corundum (Al$_2$O$_3$), C$_{O}$-Cu$_{i}$, charge 0, spin 1/2, about C1 symmetry, nucleus: Al with 5 O at 1.87 to 2.04 Å and 1 C at 1.97 Å, 3.55 Å from the atom with the most spin
functional: PBEsol on HSE06 geometries
remark: the isotropic part lacks core polarization
isotropic component of the aluminum-27 hyperfine interaction: 41.6 MHz
axial part b of the aluminum-27 hyperfine interaction (A∥ = A$_{iso}$ + 2b): 3.67 MHz

wurtzite AlN, B$_{Al}$-O$_{N}$, charge 0, spin 1/2, about Cs symmetry, nucleus: Al with 4 N at 1.87 to 1.90 Å, 4.82 Å from the atom with the most spin, mean of 2 alike
functional: HSE06
remark: the isotropic part lacks core polarization
isotropic component of the aluminum-27 hyperfine interaction: 15.8 MHz
axial part b of the aluminum-27 hyperfine interaction (A∥ = A$_{iso}$ + 2b): 0.83 MHz